Calculated properties

| Compound | Symmetry | Method | Result |
|---|---|---|---|
| orthorhombic Mg$_2$SnGeN$_4$ | Pmn2$_1$, No. 31 | r2SCAN | hole effective mass along a 0.70 m_0; hole effective mass along [001] 5.0 m_0; m$_h$* (∥ b) 16 m_0 |
| triclinic YNiF$_6$ | P$\bar{1}$, No. 2 | r2SCAN+U | hole effective mass along [1$\bar{1}$$\bar{1}$] 1.5 m_0; hole eff. mass (5° from [11$\bar{1}$]) 2.6 m_0 |
| tetragonal C$_{10}$H$_{16}$N$_8$O$_3$ | I4$_1$, No. 80 | r2SCAN+rVV10 | hole eff. mass (ab plane) 11 m_0; hole effective mass along [001] 15 m_0 |
| monoclinic K$_2$Cr$_2$SiSe$_6$ | C2/m, No. 12 | r2SCAN+rVV10 | hole effective mass along a 0.59 m_0; m$_h$* (∥ b) 0.70 m_0; hole effective mass m$_h$* normal to the (001) plane 31 m_0 |
| monoclinic Cs$_2$La$_4$Cu$_4$S$_9$ | C2/m, No. 12 | r2SCAN+rVV10 | hole effective mass along a 0.95 m_0; m$_h$* (∥ b) 1.5 m_0 |
| Ti9SnO20 | C2/m | r2SCAN | m$_h$* (∥ b) 1.7 m_0; hole eff. mass (25° from [10$\bar{1}$]) 1.8 m_0; hole eff. mass (9° from [101]) 2.5 m_0 |
| orthorhombic C$_7$H$_6$BrCl | Pna2$_1$, No. 33 | r2SCAN+rVV10 | hole effective mass along a 0.95 m_0; hole effective mass along [001] 1.3 m_0 |
| monoclinic C$_9$H$_{16}$N$_2$O$_4$S | P2$_1$, No. 4 | r2SCAN+rVV10 | hole effective mass along a 4.1 m_0; m$_h$* (∥ b) 11 m_0 |